DD-PBE0 on HSE06 geometries run on zinc-blende GaAs (F-43m), B on Ga's site next to a vacancy of Ga, charge -1, spin 1, about Cs symmetry, nucleus: As with 4 Ga at 2.45 to 2.48 Å, 4.07 Å from the atom with the most spin, mean of 2 alike finished: quadrupole coupling eQVzz/h of ⁷⁵As = 11.7 MHz, net spin on the atom (in its Voronoi cell) = 0.042 electrons